First-principles data

## tetragonal AgNbHfMg (P4mm)
vdW-DF-C09 results
remark: doubtful: it includes the strain energy of another functional's geometry
E_f: 0.03 eV per atom